According to PBEsol, orthorhombic Bi2TeO6 in Aea2 has an onset of strong absorption (10 per μm) of 2.499 eV, a reflectance at 589 nm of 23.09 %, a refractive index at 589 nm of 2.847, an extinction coefficient at 589 nm of 0.087, a refractive index at 193 nm of 2.610 and an extinction coefficient at 193 nm of 1.382.
According to r²SCAN, orthorhombic LiCa5Cd5Sn in Imm2 has a density of 4.666 g/cm³, a mean distance to the nearest neighbour of 3.129 Å, a lattice constant a of 5.273 Å, a lattice constant b of 15.80 Å, a lattice constant c of 7.587 Å and a mean distance from the Cd site to its first shell of neighbours of 3.346 Å.
According to BLYP, wolframite-type magnesium tungstate (+1% biaxial strain in the (001) plane, other dimensions held) has a mean electron mass of 2.12 electron masses.
At the PET-OMAD-S (machine-learned potential) level, tetragonal IrRhZnAl in P4222 shows a transverse speed of sound in a polycrystal of 2.868 km/s and an elastic Debye temperature of 403.1 K.
According to r²SCAN, tetragonal Fe2NiZnC in P4/mmm has a net moment of 0.97 μB per atom.
At the WC level, tetragonal CuTi2Sb3 in P-4m2 shows a density of states within about 0.2 eV of the Fermi level of 0.773 states/eV per atom.
At the MACE-MPA-0 (machine-learned potential) level, FeIr4AgGa2 in P4/mmm (remark: doubtful: it relaxed to a cell whose proportions differ from the given one's by over 8%) shows a volume of 14.6 Å³ per atom.
According to HSE06, rhombohedral ordered YTe0.5S0.5 in R3m (remark: without LO-TO splitting) has a top optical phonon of 306 cm⁻¹.
According to HSE06, tetragonal PuIr2Si2 in P4/nmm (remark: not the ground state) has a net moment of 1.01 μB per atom.
According to vdW-DF3-opt2, tetragonal LaBiS in P4/nmm (remark: doubtful: it includes the strain energy of another functional's geometry) has an energy of formation of -1.60 eV per atom.
According to LDA, C3H9ClSi in P21/m (+3.6% shear strain between [001] and [010]) has a mean electron mass of 0.54 electron masses.
At the MACE-MPA-0 (machine-learned potential) level, cubic Ir5NiSe8 in F-43m shows a volume of 20.0 Å³ per atom.
At the MACE-MPA-0 (machine-learned potential) level, RhPdO2 in R-3m (-1.6% uniaxial strain along [0001]) shows a volume of 12.6 Å³ per atom.
At the HLE17 level, orthorhombic HgGaF5 in Immm shows a hole mass (harmonic mean over directions) of 1.833 m_e.
At the PBEsol level, USiS in P4/nmm (+0.8% biaxial strain in the (001) plane) shows a lattice constant a of 3.741 Å, a lattice constant c of 7.806 Å, a density of 9.064 g/cm³, a mean distance to the nearest neighbour of 2.665 Å, a shortest distance from S to its first shell of neighbours of 2.675 Å and a longest distance from S to its first shell of neighbours of 2.745 Å. In the lab, unstrained USiS (tetragonal, P4/nmm) shows a = 3.767, c = 8.285 Å and a density of 8.42 g/cm³ (calculated from X-ray cell).
According to rev-vdW-DF2, trigonal AlPSnS in P3m1 has a volume of 24.4 Å³ per atom.